Computed values

| Crystal | Case | Functional | Remark | Number of free charge carriers in the host bands per impurity atom |
|---|---|---|---|---|
| 4H-SiC (P63mc) with Tl on 2.78% of the C sites (1.3×10²¹ cm⁻³) | periodic array of neutral dopants, site beside 4 Si (hexagonal), at the undoped r2SCAN lattice, site symmetry 3m, no spin-orbit coupling | LAK on r²SCAN geometries | not checked against measurements; another form is close in energy, and other methods may prefer it; one dopant per cell can't show mixed charge states | 0.00 |